DFT results

## zinc-blende aluminum arsenide (F-43m)
HSE06 results
computed band gap: 2.09 eV
experiment: band gap = 2.15 eV (zincblende, 300 K, indirect, excitonic gap, photoluminescence)

## Mg2In2S5 (P-3m1)
HSE06 results
computed least direct gap: 2.16 eV
computed band gap with spin-orbit coupling: 2.13 eV

## BaSn3 (P63/mmc)
r2SCAN+rVV10 results
remark: metallic, and in good metals electrons carry most of the heat
electronic thermal conductivity by Wiedemann Franz at 300 K (r2SCAN): 17.00 W/(m K)
Debye mean of the sound speeds: 1.79 km/s
highest sound speed in any direction: 3.05 km/s
lowest sound speed in any direction: 1.47 km/s
acoustic impedance of a polycrystal: 19.4 MRayl
least lattice thermal conductivity at 300 K by Cahill's model: 0.34 W/(m K)

## trirutile magnesium antimonate, ion: O, by: vacancy, directions: 3
a learned potential (on structures that it relaxed and DFT didn't) results
migration barrier for O by vacancies in all three directions, by a learned potential: 1.63 eV